Simulation summary

crystal & space group & system & theory & remark & result \\
\hline
interstitial H near the interface of amorphous SiO2 on monolayer MoS2 & - & 0.4 Å into the monolayer MoS2 from interface 1, bonded to 1 O at charge +1, bonded to 1 H at charge -1 & r2SCAN+rVV10 & one site in one model; includes a wider rearrangement of the stack; the defect moves or rebonds away from this site; its depth differs with its charge; the same calculation in HSE06 missed its lab check & effective electron correlation energy, U_eff, of the defect in charge state 0 -0.52 eV \\
bare CoSi2(111), ending in a Si-Co-Si trilayer & - & Cl atom (in Cl5W; bonded to W; Cl-W 2.37 Å) of reacted WCl6 (split into Cl5W (on Co and Si) and Cl (on Si)), coverage 0.91 per nm² & r2SCAN ΔSCF on r2SCAN+rVV10 geometries & not checked against measurements; other products may be lower; a charge-transfer final state, so the main line may lie higher & ΔBE(Cl 2p3/2) vs. Cl bonded to W in WCl$_{6}$(g) (adsorbate-free surface work function Φ added) -3.13 eV; Cl 2p3/2 BE shift due to final-state effects, referenced to Cl bound to W in WCl$_{6}$ vapor (WF of the adsorbate-free surface added to the BE) -1.93 eV \\
oxygen atom transfer between NiCl$_{2}$ and N$_{2}$O to give NiOCl$_{2}$ and N$_{2}$ in the gas phase & - & - & transition-state theory with Eckart tunneling on PBE0-D3(BJ)//ωB97X-D3(BJ) & the same calculation in ωB97M-V missed its lab check on rates; needs a change of spin, so may be far slower; a path in another spin may be far faster; a far lower saddle may exist & log10 of the rate constant in cm³ molecule⁻¹ s⁻¹ (100 °C, quintet path, high-pressure limit) -47.9; log10 of the rate constant in cm³ molecule⁻¹ s⁻¹ (200 °C, quintet path, high-pressure limit) -40.1; log10 of the rate constant in cm³ molecule⁻¹ s⁻¹ (300 °C, quintet path, high-pressure limit) -34.9; log10 of the rate constant in cm³ molecule⁻¹ s⁻¹ (400 °C, quintet path, high-pressure limit) -31.2 \\
InF$_{3}$(01-12) & - & reaction In* + 3 F* + 2 CH3SH(g) → In vacancy + InF(SCH3)2(g) + 2 HF(g) at a top In atom (originally bonded to 6 F), 1.17 nm² cell & rev-vdW-DF2//r2SCAN+rVV10 & r2SCAN+rVV10 missed its lab check on which materials etch & total reaction energy per atom removed 3.42 eV \\
ordered Hf$_{0.5}$Zr$_{0.5}$O$_{2}$ & Pc & C–H defect pair (C$_\text{O}$–H$_\text{i}$), on the O site with 2 Hf + 2 Zr neighbours at a mean 2.19 Å, net spin 1 μB at charge -2 and 0 μB at charge -3, in a metastable form at charge -2 & DFT-r2SCAN & one charge is never the lowest (negative U) & configuration-coordinate difference ΔQ between the q = -2 and q = -3 equilibrium geometries 2.32 amu^½ Å; peak atomic displacement for the -2/-3 charge-state pair 0.11 Å \\
an O vacancy with added 2 H near the interface of amorphous HfO2 on amorphous SiO2 & - & 5.5 Å into the amorphous HfO2 from interface 1 & DFT-HSE06 & one site in one model & net spin polarization N↑ − N↓ in charge state +2 0.00 Bohr magnetons \\
GaN & - & B–Mg defect pair (B$_\text{Ga}$–Mg$_\text{Ga}$), charge 0, spin 1/2, about C1 symmetry, nucleus: N with 3 Ga at 1.93 to 1.94 Å, with the most spin & r2SCAN on HSE06 geometries & in a test radical the isotropic part was over 25% off the all-electron value & a$_{iso}$(¹⁴N) 55.3 MHz; ¹⁴N anisotropic hyperfine constant b (A∥ = a + 2b) 36.5 MHz \\
decomposition of *RhH(PF$_{3}$)$_{4}$ to *RhH(PF$_{3}$)$_{3}$ and *PF$_{3}$ on NH-modified Rh(111) (NH coverage 5.7 nm⁻²) & - & 1.57 nm² cell & optB88-vdW//rev-vdW-DF2 & the same calculation in rev-vdW-DF2 missed its lab check on clean surfaces' barriers; it binds differently on the clean surface; the clean surface's value is doubtful & coverage-induced shift of the transition-state energy from its clean-surface value, both relative to the gas phase 0.32 eV \\